Calculated properties

crystal, space group, system, functional, remark, result
intermetallic ScHfAu₄, P4/mmm, "(110) slab, t_film = 5.0 Å", DFT-PBEsol, -, DOS near E_F (about ±0.2 eV) 0.660 states/eV per atom
scandium hafnium palladium germanide Sc₂HfPd₃Ge₃, Amm2, "(010) slab, t_film = 5.8 Å", r²SCAN+D3(BJ), -, DOS near E_F (about ±0.2 eV) 0.570 states/eV per atom
intermetallic Au₄Cu₅Zn, C2/m, "(110) slab, t_film = 11.2 Å", DFT-HSE06, -, DOS near E_F (about ±0.2 eV) 0.251 states/eV per atom
silver telluride Ag₂Te₃, Immm, "(010) slab, t_film = 13.0 Å", MS-PBEl, doubtful, DOS near E_F (about ±0.2 eV) 0.290 states/eV per atom
Y6Al2C, Fm-3m, "(111) surface, 5.5 Å film", r²SCAN+SOC, -, DOS near E_F (about ±0.2 eV) 1.235 states/eV per atom
B8 AlP, -, -, DFT (LDA), -, DOS near E_F (about ±0.2 eV) 0.168 states/eV per atom; average Fermi velocity 6.298 10⁵ m/s
intermetallic V₃Mo₂, R3̄m, "(112̄0) slab, t_film = 8.5 Å", DFT (LDA), -, DOS near E_F (about ±0.2 eV) 1.132 states/eV per atom
Sr2Cu, I4/mcm, -, HSEsol, -, DOS near E_F (about ±0.2 eV) 0.689 states/eV per atom
intermetallic Pd₄AuSn, C2/m, "(100) slab, t_film = 4.2 Å", rev-vdW-DF2, -, DOS near E_F (about ±0.2 eV) 0.804 states/eV per atom
vanadium tin sulfide VSnS₄, Imma, "(110) slab, t_film = 9.8 Å", DFT (LDA), -, DOS near E_F (about ±0.2 eV) 0.371 states/eV per atom; max. atomic spin moment m_s 1.118 Bohr magnetons
scandium titanium tin nitride Sc₂Ti₂Sn₂N, I4/mmm, "(001) slab, t_film = 14.7 Å", DFT-PBEsol, -, DOS near E_F (about ±0.2 eV) 0.715 states/eV per atom
intermetallic ThCd₂, P6/mmm, "(112̄0) slab, t_film = 5.0 Å", DFT-PBEsol, doubtful, DOS near E_F (about ±0.2 eV) 1.073 states/eV per atom
magnesium scandium germanide MgSc₂Ge₂, P4/mbm, -, DFT (LDA), -, DOS near E_F (about ±0.2 eV) 0.340 states/eV per atom
intermetallic ZrPd₂Al₅, -, "(100) surface slab, thickness t ≈ 10 Å (ordered-cell indices)", DFT-HSE06, -, DOS near E_F (about ±0.2 eV) 0.271 states/eV per atom
lanthanum rhodium phosphide LaRhP, I4₁md, "(110) slab, t_film = 7.2 Å", HSEsol+SOC, -, DOS near E_F (about ±0.2 eV) 0.324 states/eV per atom
intermetallic Ti₂Ni₂Sn, P4₂/mnm, "(100) slab, t_film = 10.1 Å", GAM, -, DOS near E_F (about ±0.2 eV) 0.892 states/eV per atom
lutetium bismuth oxide Lu₂BiO₂, -, "(101) surface slab, thickness ≈ 7 Å, indices referred to the ordered cell, La substituted for the outermost Lu", HSE12+SOC, -, DOS near E_F (about ±0.2 eV) 0.221 states/eV per atom
intermetallic Ba₂AuCu, Amm2, "(010) slab, t_film = 9.1 Å", DFT-HSE06, doubtful, DOS near E_F (about ±0.2 eV) 0.706 states/eV per atom
intermetallic VIr₃, P6₃/mmc, "(0001) slab, t_film = 6.5 Å", DFT-PBEsol, -, DOS near E_F (about ±0.2 eV) 1.081 states/eV per atom
TaNbCrRu, -, "(110) film, about 11 Å thick, with V for the outermost Cr", DFT-HSE06, -, DOS near E_F (about ±0.2 eV) 0.463 states/eV per atom; spin polarization near E_F -11.73 %; max. atomic spin moment m_s 2.088 Bohr magnetons
niobium telluride Nb₃Te₂, I4/mmm, "nanosheet, 2-layer stack", rev-vdW-DF2, -, DOS near E_F (about ±0.2 eV) 0.499 states/eV per atom
intermetallic Y₄Ir₂Pd, R3̄m, "(101̄1) slab, t_film = 8.2 Å", vdW-DF-C09, -, DOS near E_F (about ±0.2 eV) 0.748 states/eV per atom
intermetallic Ag₂CuSn, Pmmn, "(100) slab, t_film = 9.2 Å", DFT-r2SCAN, doubtful, DOS near E_F (about ±0.2 eV) 0.299 states/eV per atom
intermetallic Ti₃Co₂Ga₃, P6̄2m, "(101̄0) slab, t_film = 17.1 Å", DFT-PBEsol, -, DOS near E_F (about ±0.2 eV) 0.705 states/eV per atom
BaCuZn2, R-3m, -, DFT-r2SCAN, -, DOS near E_F (about ±0.2 eV) 0.599 states/eV per atom; average Fermi velocity 5.371 10⁵ m/s
intermetallic CoNi₂Al₂, I4/mmm, -, DFT-r2SCAN, doubtful, DOS near E_F (about ±0.2 eV) 0.477 states/eV per atom
copper phosphide CuP₄, P2₁/c, -, DFT-r2SCAN, -, DOS near E_F (about ±0.2 eV) 0.324 states/eV per atom
LaIrZn, Pnma, "(010) surface, 8.3 Å film", optB88-vdW, -, DOS near E_F (about ±0.2 eV) 0.423 states/eV per atom
nickel niobium phosphide NiNbP₂, P6₃/mmc, -, vdW-DF2, -, DOS near E_F (about ±0.2 eV) 0.426 states/eV per atom
La3 S1 Te2, P3̄m1, "(112̄0) slab, t_film = 8.6 Å", DFT-PBEsol, -, DOS near E_F (about ±0.2 eV) 0.693 states/eV per atom
intermetallic TiTa₂, I4/mmm, "(110) slab, t_film = 13.9 Å", PBEsol+SOC, -, DOS near E_F (about ±0.2 eV) 1.576 states/eV per atom
tungsten chromium boride WCrB, Immm, -, optB86b-vdW, -, DOS near E_F (about ±0.2 eV) 0.504 states/eV per atom